When a silver-for-hafnium substitution (AgHf) in m-HfO2 (defect charge of -1) is calculated with r²SCAN (remark: such values missed their lab check, which had only other elements), the ΔE_B(Hf 4f) w.r.t. perfect bulk (initial-state approx., 1 atom, 3.0 Å from defect center) is -0.05 eV, the ΔE_B(Hf 4f) w.r.t. perfect bulk (initial-state approx., 1 atom, 3.3 Å from defect center) is -0.08 eV, the ΔE_B(Hf 4f) w.r.t. perfect bulk (initial-state approx., 1 atom, 3.5 Å from defect center) is -0.40 eV, the hafnium 4f initial-state chemical shift in binding energy, referenced to the perfect lattice and averaged over the 2 atoms in the lower-valued of 2 distinct sets lying 3.6 Å from the centre of the defect is -0.29 eV, the initial-state ΔE_B(Hf 4f) w.r.t. perfect crystal (one atom at r = 3.6 Å from defect center, higher-valued of 2 site types at this r) is -0.17 eV and the ΔE_B(Hf 4f) w.r.t. perfect bulk (initial-state approx., 1 atom, 3.9 Å from defect center) is -0.54 eV. When monoclinic (P21/c) Hf0.5Zr0.5O2 with Si on 6.25% of the cation sites (clamped to the polar phase's (001) plane at 0% biaxial strain, in its own lowest orientation, one quasi-random Hf15Zr15Si2O64 cell) is calculated with r2SCAN+rVV10 (remark: the monoclinic phase is strongly distorted), the mean atomic charge of Si from Bader analysis is 3.30 e, the mean atomic charge of Hf from Bader analysis is 2.72 e, the mean atomic charge of Zr from Bader analysis is 2.68 e and the mean atomic charge of O from Bader analysis is -1.37 e. When the gas-phase reaction CH2CCHC(CH2)OH → CH2C(OH)CHCCH + H is calculated with ωB97M(2)//PBE0-D3(BJ) (remark: not checked against measurements), the enthalpy change for the reaction at 298 K is 347.5 kJ mol⁻¹. When the N + Re system (two neutral atoms in free space) (energetically lowest electronic state obtained) is calculated with scalar-relativistic r2SCAN, the E(next) − E(lowest) for the electron configurations found at R = 1.1 Å is 0.53 eV, the E(next) − E(lowest) for the electron configurations found at R = 1.2 Å is 0.11 eV, the E(next) − E(lowest) for the electron configurations found at R = 1.3 Å is 0.17 eV, the E(next) − E(lowest) for the electron configurations found at R = 1.4 Å is 0.33 eV and the E(next) − E(lowest) for the electron configurations found at R = 1.5 Å is 0.42 eV.